## ScF3 in R-3c, neutral H interstitial, 32-atom cell, Sc-rich
MACE-MPA-0+D3(BJ) (machine-learned potential) results
defect formation energy: 2.24 eV

## antifluorite Li2S in Fm-3m, No. 225, neutral vacant Li site (VLi), 48-atom cell, S-rich growth conditions
r2SCAN results
defect formation energy: 1.39 eV

## LiScTi2O6 in R3, No. 146, neutral vacant Li site (VLi), 40-atom simulation cell, with respect to the elemental phases
r2SCAN results
defect formation energy: 5.76 eV

## ScAgSn2Se4 in P2/m, No. 10, neutral Sn antisite on the Sc site (SnSc), 32-atom simulation cell, with respect to the elemental phases
r2SCAN results
defect formation energy: 3.06 eV

## In4GaAlSb6 in P3m1, No. 156, neutral vacant In site (VIn) (site 1 of 4), 36-atom simulation cell, with respect to the elemental phases
TM results
remark: doubtful: it includes the strain energy of another functional's geometry
defect formation energy: 2.15 eV

## CdHg6ZnSe8 in P-42m, neutral Hg-on-Se antisite (next to 3 Hg and 1 Zn), 32-atom cell, from the pure elements
PET-OMat-S (machine-learned potential) results
defect formation energy: 1.58 eV

## NaSrGaF6 in P312, No. 149, neutral vacant F site (VF), 27-atom simulation cell, with respect to the elemental phases
HSE06 results
defect formation energy: 6.00 eV

## Ba2ZnAsSb in P21/m, No. 11, neutral vacant As site (VAs), 30-atom simulation cell, with respect to the elemental phases
PET-OMAD-S (machine-learned potential) results
defect formation energy: 1.89 eV

## Hf3AlN2 in P63/mmc, No. 194, neutral Al antisite on the Hf site (AlHf) (6-fold site), 48-atom simulation cell, with respect to the elemental phases
r2SCAN+D3(BJ)-ATM results
defect formation energy: 2.53 eV

## Rb2GeAs2 in Ibam, No. 72, neutral interstitial Rb (Rb_i), 30-atom simulation cell, with respect to the elemental phases
AM05 results
remark: doubtful: it includes the strain energy of another functional's geometry
defect formation energy: 0.98 eV

## MgCd5Te6 in P2, neutral Mg interstitial, 24-atom cell, from the pure elements
LDA results
remark: doubtful: it includes the strain energy of another functional's geometry
defect formation energy: 1.16 eV

## Sr3Sc2Cu2O5Se2 in I4/mmm, No. 139, neutral vacant Cu site (VCu), 28-atom simulation cell, with respect to the elemental phases
PBEsol results
defect formation energy: 0.16 eV

## PbCd3S4 in Pm, No. 6, neutral vacant Cd site (VCd) (site 1 of 3), 32-atom simulation cell, with respect to the elemental phases
r2SCAN results
defect formation energy: 3.19 eV

## ZrNb2N3 in R32, No. 155, neutral vacant Nb site (VNb) (site 1 of 2), 48-atom simulation cell, with respect to the elemental phases
AM05 results
remark: doubtful: it includes the strain energy of another functional's geometry
defect formation energy: 3.78 eV

## Ge7S3Se2Te2 in Cm, No. 8, neutral Se antisite on the Ge site (SeGe) (site 5 of 7), 42-atom simulation cell, with respect to the elemental phases
MACE-MPA-0 (machine-learned potential) results
defect formation energy: 0.14 eV

## ordered Ga0.5Al0.5P0.875As0.125 in P1, No. 1, neutral H at an interstitial site (H_i), 32-atom simulation cell, with respect to the elemental phases
PBEsol results
defect formation energy: 1.71 eV

## AuAgSb in F-43m, No. 216, neutral C at an interstitial site (C_i), 24-atom simulation cell, with respect to the elemental phases
mBEEF results
remark: doubtful: it includes the strain energy of another functional's geometry
defect formation energy: 5.45 eV

## Nb2CrPt9 in P4/mmm, No. 123, neutral vacant Pt site (VPt) (site 3 of 4), 24-atom simulation cell, with respect to the elemental phases
PET-OMat-S (machine-learned potential) results
defect formation energy: 2.10 eV

## ordered Sr0.25Ca0.75Zn2 in Cm, No. 8, neutral N at an interstitial site (N_i), 36-atom simulation cell, with respect to the elemental phases
HSE06 results
remark: doubtful: it includes the strain energy of another functional's geometry
defect formation energy: 0.24 eV

## SiGe in P-6m2, neutral Ge vacancy (site 2 of 3), 36-atom cell, Ge-rich
PET-OMat-S (machine-learned potential) results
defect formation energy: 3.28 eV

## Hf4IrZn3 in Pmmm, No. 47, neutral vacant Hf site (VHf) (next to 8 Zn), 32-atom simulation cell, with respect to the elemental phases
HSE06 results
remark: doubtful: it includes the strain energy of another functional's geometry
defect formation energy: 0.95 eV

## Rh3Zn in I4/mmm, No. 139, neutral vacant Zn site (VZn), 32-atom cell, Zn-rich growth conditions
MACE-MPA-0 (machine-learned potential) results
defect formation energy: 2.21 eV

## Mo2CoNi in I4/mmm, neutral Co vacancy, 32-atom cell, from the pure elements
r2SCAN results
defect formation energy: 2.11 eV

## Ti3Cu3S8 in R-3m, No. 166, neutral vacant Cu site (VCu) (4-fold site), 28-atom simulation cell, with respect to the elemental phases
r2SCAN results
defect formation energy: 1.09 eV